DFT results

Ru2Al3 (No. 139), nickel incorporated on the ruthenium sublattice, rich limits set by the pure elements or spontaneous vacancies, ignoring other compounds | optB86b-vdW on r2SCAN geometries (remark: not checked against measurements) | defect formation energy of dissolved Ni, Ru-rich chemical potentials, bulk Ni reference 0.29 eV | defect formation energy of dissolved Ni, Al-rich chemical potentials, bulk Ni reference -1.38 eV
SiO2(101) surface (α-cristobalite) bearing 4.9 OH/nm² as single silanols, reaction O-V(NMe2)3* → O-V(NMe2)(NMeCH2)* + HNMe2 (hydrogen transfer between ligands; following O-H* + V(NMe2)4 → O-V(NMe2)3* + HNMe2; the grafted V is bonded to one O of the surface), 1.63 nm² cell | RPBE//r2SCAN+rVV10 (remark: not checked against measurements; the initial surface has a lower form; the reference surface isn't in its lowest form) | net reaction energy to the desorbed, separated products 0.89 eV | reaction energy to the adsorbed products, before desorption 0.80 eV
Ga vacancy near the pseudomorphic Al0.5Ga0.5N/GaN(0001) interface, 1.6 Å into the GaN from interface 2, the N face, (000-1), of GaN against Al0.5Ga0.5N, at a site bonded to 4 N, Fermi level at the VBM of GaN, against α-Ga | HISS (remark: one site in one model; a hybrid's energy for a metal is a doubtful reference; not checked against measurements) | defect formation energy in charge state 0 8.02 eV | defect formation energy in charge state -1 9.75 eV | defect formation energy in charge state -2 11.95 eV | defect formation energy in charge state -3 14.65 eV
amorphous In-Ga-Zn-O (In:Ga:Zn = 10:1:1), O atom (bonded to 4 In; 2.81 Å from the defect) at an O vacancy holding one H (charge +1; as H on metal; the missing O was bonded to 2 In and 1 Ga; nearest metals In at 1.8 Å, In at 2.2 Å, Ga at 2.8 Å, In at 3.2 Å and In at 3.6 Å) | r2SCAN (remark: not checked against measurements; a learned potential made the glass; without the cell's charged background, about 0.2 eV higher per unit of positive charge; with the core hole its sign may differ) | initial-state ΔBE(O 1s) vs. the O mean in the defect-free film 0.31 eV | O 1s binding energy shift without final-state effects, relative to the same atom in the absence of the defect 0.05 eV
decomposition of adsorbed SiH2I2 to adsorbed SiH2I and adsorbed I on silicon-terminated NbSi2(10-12) with 13.7 preadsorbed silicon atoms per square nanometer, 1.53 nm² cell | harmonic transition-state theory on optB88-vdW//rev-vdW-DF2 (remark: the same calculation in rev-vdW-DF2 missed its lab check on clean surfaces' barriers; the layer has a lower arrangement that the search missed) | decadic logarithm of the forward rate coefficient in s⁻¹ at 200 °C 9.9 | decadic logarithm of the forward rate coefficient in s⁻¹ at 300 °C 10.3 | decadic logarithm of the forward rate coefficient in s⁻¹ at 400 °C 10.6 | reactive sticking coefficient at 300 °C (log10) -0.4
the aqueous cleavage of the Si-N bond of Si(NHSiH3)(NH2)2-NH2 (a cluster model of silicon nitride) by HF with HCl, 3 further explicit waters, etchant at 1 mol/L, its parts already together, associative path | r2SCAN-D4/SMD//B3LYP-D4 (remark: this method missed its lab check) | free energy of the pre-reaction complex with respect to the isolated reactants at 25 °C -39.3 kJ/mol | ΔG of TS1 for Si-O bond formation at 25 °C with respect to the separate reactants -17.8 kJ/mol | relative free energy ΔG of the adduct IM1 at 25 °C (separated reactants taken as zero) -48.2 kJ/mol | Gibbs free energy change from the separated reactants to the second intermediate, an adduct, at 25 °C -53.7 kJ/mol | G_rel of the 3rd intermediate (adduct, T = 25 °C, zero at isolated reactants) -87.9 kJ/mol | ΔG of adduct intermediate IM4 with respect to the separate reactants at 25 °C -91.5 kJ/mol
the gas-phase silylation Ru(C2H5)Cp(CO)2 + SiH2Cl2 → Ru(SiHCl2)Cp(CO)2 + C2H6 | ωB97X-D3(BJ) | new Ru–Si bond length in the first product 2.31 Å | Mayer bond order of the first product's new ruthenium–silicon bond 0.92 | Hirshfeld stockholder charge on the first product's ruthenium atom 0.25 e | interatomic distance R(H-C) of the newly created bond in the second product 1.10 Å | Mayer bond order (MBO) of the newly formed H–C bond in the second product 0.98
Ti2CN (No. 141), B bound to the N vacancy | RPBE on rescaled r2SCAN geometries (remark: not checked against measurements) | log10 of the vacancy concentration per host atom required to trap 50% of the B at 100 °C -41.4 | log10 of the vacancy concentration per host atom required to trap 50% of the B at 400 °C -23.2 | log10 of the vacancy concentration per host atom required to trap 50% of the B at 800 °C -14.7